Computed values

We ran HSE06 on Nb5Pd4Au [P4/mmm] (remark: doubtful: it includes the strain energy of another functional's geometry) and found that its formation energy is -0.31 eV/atom.

We ran HSE06 on ZrMo2SiC4 [P3m1] (remark: doubtful: it includes the strain energy of another functional's geometry) and found that its formation energy is 0.12 eV/atom.

We ran optB88-vdW on TiCo5 [Cmmm] (remark: doubtful: it includes the strain energy of another functional's geometry) and found that its formation energy is -0.19 eV/atom.

When Lu2MgGe2 [P4/mbm, no. 127] is calculated with BEEF-vdW (remark: doubtful: it includes the strain energy of another functional's geometry), the formation energy is -0.66 eV/atom.

When SnGe [C2/m, no. 12] is calculated with MACE-MPA-0 (machine-learned potential), the formation energy is 0.13 eV/atom.

When Ni2ScGe3 [I4/mmm, no. 139] is calculated with r²SCAN, the formation energy is -0.50 eV/atom.

When Cd4OSe3 [Pmn2_1, no. 31] is calculated with BEEF-vdW, the formation energy is -0.71 eV/atom.

When a 2D form of AlOCl [Pca2_1, no. 29] (1L) is calculated with rVV10, the formation energy is -2.53 eV/atom.